| crystal | method | segregation energy from the bulk [eV] | shift of the electron barrier [eV] |
|---|---|---|---|
| S for Si in plane 1 (site 1, with 1 Ge and 3 Si as neighbours) at a contact of amorphous Ti0.50(Si,Ge)0.50 on Si0.5Ge0.5, wide sample 6 | HSE06 + SOC | -2.01 | -0.311 |
| boron dopant occupying germanium site 5, next to 4 Ti and 2 Ge atoms, in layer 1 of the interface between Si0.5Ge0.5 and amorphous Ti0.50(Si,Ge)0.50 (wide sample 9) | r²SCAN (unrelaxed) | -0.08 | 0.06 |